Calculated properties

Crystal, Symmetry, System, Method, Result
RuNi2Si6, P-3m1, "+2.4% biaxial strain parallel to (0001), zero out-of-plane strain", DFT (LDA), density of states within about 0.2 eV of the Fermi level 0.285 states/eV per atom
Ti2PtZn, P4/mmm, -, SCAN, density of states within about 0.2 eV of the Fermi level 0.898 states/eV per atom; mean Fermi velocity 3.145 10⁵ m/s
diamond-cubic elemental tin, -, under an applied pressure of 1.5 GPa, RPBE, density of states within about 0.2 eV of the Fermi level 0.066 states/eV per atom
AuAg3In2, P-6m2, at 8 GPa, DFT-PBE, density of states within about 0.2 eV of the Fermi level 0.208 states/eV per atom
NbTi, Pm-3m, -, SCAN, density of states within about 0.2 eV of the Fermi level 1.965 states/eV per atom; mean Fermi velocity 3.903 10⁵ m/s
Ba2Hf2SiCl5, Immm, -, DFT-r2SCAN, density of states within about 0.2 eV of the Fermi level 0.262 states/eV per atom
B2 TaRu, Pm-3m, -, MS2, density of states within about 0.2 eV of the Fermi level 1.478 states/eV per atom; mean Fermi velocity 3.111 10⁵ m/s
PbRuP2, R3m, under an applied pressure of 4 GPa, DFT-PBEsol, density of states within about 0.2 eV of the Fermi level 0.618 states/eV per atom; mean Fermi velocity 4.722 10⁵ m/s
FeCoPtNi, Pmm2, under uniaxial strain of +1.6% in the [010] direction, DFT-PBEsol, "density of states within about 0.2 eV of the Fermi level 1.022 states/eV per atom; mean Fermi velocity 2.764 10⁵ m/s; spin polarisation near the Fermi level -61.06 %; largest spin moment on one atom 2.753 μB; energy relative to the unstrained cell 1.081 meV/atom; uniaxial stress, positive in tension 2.067 GPa"
Pd2NiPtGe4, Pm, under biaxial strain of -2.4% in the (001) plane, DFT-PBEsol, "density of states within about 0.2 eV of the Fermi level 0.345 states/eV per atom; energy relative to the unstrained cell 11.87 meV/atom; mean in-plane stress, positive in tension -5.152 GPa"
InGaAsSb, P3m1, +1% biaxial strain in the (0001) plane, LDA+SOC, density of states within about 0.2 eV of the Fermi level 0.110 states/eV per atom
Heusler Ru2HfSn, Fm-3m, -, DFT-PBEsol, density of states within about 0.2 eV of the Fermi level 0.114 states/eV per atom; shear modulus (Hill average) 117.8 GPa; Young's modulus (Hill average) 300.2 GPa; elastic constant C11 377.8 GPa; elastic constant C12 144.0 GPa; elastic constant C44 118.4 GPa